Calculated properties

Q: What does HSEsol give for Ge1 Hf1 O8 Si1 Sn1 [Imm2] (remark: doubtful: it includes the strain energy of another functional's geometry)?
A: The energy of mixing from Sn2SiGeO8 and Hf2SiGeO8 in the Immm structure is 10.37 meV/atom.